Formula & Symmetry & Method & Result \\
\hline
In$_2$Sn$_3$Bi$_2$ & Pnnm, No. 58 & r2SCAN+rVV10 & V$_{zz}$ at the In nucleus 6.54 ×10²¹ V/m²; quadrupole asymmetry parameter for indium 0.19; magnitude of C$_Q$(In) 122 MHz; maximum indium nuclear quadrupole resonance (NQR) frequency 20.3 MHz; V$_{zz}$ at the Bi nucleus -16.3 ×10²¹ V/m²; quadrupole asymmetry parameter for bismuth 0.61 \\
SrCa$_2$MgF$_8$ & P2/m, No. 10 & r²SCAN & nearest-neighbour Mg–F distance 2.08 angstrom; nearest-neighbour Ca–F distance 2.29 angstrom; nearest-neighbour Sr–F distance 2.39 angstrom \\
BaLa4Mn5O15 & C2/m & r2SCAN+U & Mn 3d electron count per atom (filled states) 4.9; band center ε_3d − E$_F$ of occupied Mn states -4.61 eV; O 2p electron count per atom (filled states) 5.0; band center ε_2p − E$_F$ of occupied O states -4.17 eV \\
La$_6$PtP$_2$Se$_3$ & C2/m, No. 12 & r2SCAN+rVV10 & stiffness matrix element C$_{11}$ 120 GPa; stiffness matrix element C$_{12}$ 39.3 GPa; stiffness matrix element C$_{13}$ 44.5 GPa; stiffness matrix element C$_{22}$ 122 GPa; stiffness matrix element C$_{23}$ 65.7 GPa; stiffness matrix element C$_{33}$ 114 GPa \\
UGa$_2$Cl$_6$ & #14 & r2SCAN+U & formation enthalpy -1.49 eV atom⁻¹ \\
MoO(PO$_4$) & P4/n, No. 85 & r2SCAN+U+rVV10 & Mo 4d electron count per atom (filled states) 3.5; DOS-weighted average of E − E$_{VBM}$ over occupied Mo 4d states -4.97 eV; P 3p electron count per atom (filled states) 1.0; DOS-weighted average of E − E$_{VBM}$ over occupied P 3p states -6.61 eV; O 2p electron count per atom (filled states) 4.9; DOS-weighted average of E − E$_{VBM}$ over occupied O 2p states -4.27 eV \\
VNiSi & P2$_1$/m, No. 11 & r²SCAN & mean V Bader volume 10.2 Å^3; mean Ni Bader volume 12.5 Å^3; mean Si Bader volume 13.8 Å^3 \\
OsSbS & P2$_1$/c, No. 14 & r²SCAN & stiffness matrix element C$_{44}$ 96.6 GPa; stiffness matrix element C$_{55}$ 95.8 GPa; stiffness matrix element C$_{66}$ 120 GPa; stiffness matrix element C$_{15}$ 22.5 GPa; stiffness matrix element C$_{25}$ -17.5 GPa; stiffness matrix element C$_{35}$ -2.5 GPa \\
ThP$_2$ & Pnma, No. 62 & r²SCAN & real part of the dielectric constant at a wavelength of 633 nm 22; imaginary permittivity ε″ at 633 nm 13 \\
Th2ZrB6C3 & P6/mmm & r²SCAN & nearest-neighbour B–C distance 1.51 angstrom; nearest-neighbour Zr–B distance 2.55 angstrom; nearest-neighbour Th–C distance 2.63 angstrom \\
Co$_2$Pt & I4/mmm, No. 139 & r²SCAN & real part of the dielectric constant at a wavelength of 633 nm -13; imaginary permittivity ε″ at 633 nm 25 \\
Ba2MgAg2 & C2/m & r²SCAN & spectral width of the hyperbolic regime 0.00 eV; interband ε$_2$ averaged over 800–2500 nm 35 \\
Fr2Ag2HfSe4 & C222 & r2SCAN+rVV10 & energy above the convex hull 0.0 meV atom⁻¹; calculated density 6.68 g cm⁻³; formation energy per atom including spin-orbit coupling -1.125 eV atom⁻¹ \\
MnTeO$_4$ & P2/c, No. 13 & r2SCAN+U & band gap pressure coefficient -13.8 meV/GPa; calculated band gap volume deformation potential 1.87 eV; calculated logarithmic volume derivative of the minimum direct bandgap 1.33 eV; normalized volume derivative of the magnetic moment, (V/M)(dM/dV) 0.10; modulus of hydrostatic compression 136 GPa \\
Tl$_2$PbIn$_2$Br$_6$ & C2/m, No. 12 & r2SCAN+rVV10 & E(VB) − E(VB−1) 0.27 eV \\
Rb2V3Cl8 & C2/m & r2SCAN+U+rVV10 & nearest-neighbour V–Cl distance 2.48 angstrom; nearest-neighbour Rb–Cl distance 3.15 angstrom \\
Na$_6$Au$_2$Ga & R$\bar{3}$m, No. 166 & r²SCAN & real part of the dielectric constant at a wavelength of 633 nm -5.6; imaginary permittivity ε″ at 633 nm 6.8 \\
LiBa$_2$AlGe$_2$ & Ibam, No. 72 & r²SCAN & density of states at the Fermi level 0.071 per eV per atom \\
Sc3Zr3RhTe2 & P-62m & r²SCAN & Sc 3d projected DOS at the Fermi level (states/eV per Sc atom) 1.06; Zr 4d projected DOS at the Fermi level (states/eV per Zr atom) 0.89; Rh 4d projected DOS at the Fermi level (states/eV per Rh atom) 0.44; Te 5s projected DOS at the Fermi level (states/eV per Te atom) 0.011; Te 5p projected DOS at the Fermi level (states/eV per Te atom) 0.044 \\
YAsOSe$_2$ & P4/nmm, No. 129 & r2SCAN+rVV10 & effective mass of holes in the a–b plane 0.032 mₑ; hole effective mass along c 30 mₑ \\
Sr$_2$P$_2$O$_7$ & C2/m, No. 12 & HSE & calculated energy gap 6.73 eV \\
PbCeAg$_2$Br$_8$ & P$\bar{1}$, No. 2 & r2SCAN+rVV10 & nearest-neighbour Ag–Br distance 2.59 angstrom; nearest-neighbour Ce–Br distance 2.76 angstrom; nearest-neighbour Pb–Br distance 2.98 angstrom \\
LaRhPdSn & P$\bar{3}$m1, No. 164 & r²SCAN & V$_{zz}$ at the La nucleus -9.54 ×10²¹ V/m²; quadrupole asymmetry parameter for lanthanum 0.00; magnitude of C$_Q$(La) 47.5 MHz; maximum lanthanum nuclear quadrupole resonance (NQR) frequency 10.2 MHz; V$_{zz}$ at the Rh nucleus 5.60 ×10²¹ V/m²; quadrupole asymmetry parameter for rhodium 0.00 \\
Mg$_3$PdO$_2$(BO$_3$)$_2$ & C2/m, No. 12 & r²SCAN & band gap pressure coefficient 18.5 meV/GPa; calculated band gap volume deformation potential -2.79 eV; modulus of hydrostatic compression 151 GPa \\